Calculated properties

| formula | space group | system | theory | result |
|---|---|---|---|---|
| MoTeSe | R3m | - | PBE+D3(BJ) | elastic constant C33 61.52 GPa; elastic constant C44 23.80 GPa; Poisson's ratio (Hill average) 0.218 |
| Mo2S2TeSe | R3m | 1 + 1 superlattice | DFT (LDA) | elastic constant C33 59.65 GPa; elastic constant C44 19.91 GPa; Poisson's ratio (Hill average) 0.232 |
| YAlN2 (yttrium aluminum nitride) | P3m1 | - | DFT-PBEsol | elastic constant C33 203.3 GPa; elastic constant C44 35.18 GPa; highest zone-centre vibration of the computed cell 702.8 cm⁻¹ |
| MoSTe | R3m | - | PBE+D3(BJ) | elastic constant C33 68.31 GPa; elastic constant C44 24.06 GPa; Poisson's ratio (Hill average) 0.222 |
| PdPtAu2 intermetallic | P-6m2 | 1 + 1 superlattice | DFT (LDA) | elastic constant C33 321.7 GPa; elastic constant C44 31.25 GPa |
| CdHgZn2S2Se2 | P3m1 | 1 + 1 superlattice | DFT-PBEsol | elastic constant C33 114.0 GPa; elastic constant C44 17.61 GPa; Poisson's ratio (Hill average) 0.348; longitudinal speed of sound in a polycrystal 3.938 km/s; transverse speed of sound in a polycrystal 1.901 km/s; elastic Debye temperature 221.3 K |
| CdMgZn2Se2S2 | P3m1 | 2 + 2 superlattice | DFT-PBEsol | elastic constant C33 110.9 GPa; elastic constant C44 17.73 GPa; highest zone-centre vibration of the computed cell 371.3 cm⁻¹ |
| WGe2 (tungsten germanide) | I4/mmm | - | DFT-PBE | elastic constant C33 352.5 GPa; elastic constant C44 139.4 GPa; Poisson's ratio (Hill average) 0.194; longitudinal speed of sound in a polycrystal 5.442 km/s; transverse speed of sound in a polycrystal 3.353 km/s; elastic Debye temperature 442.4 K |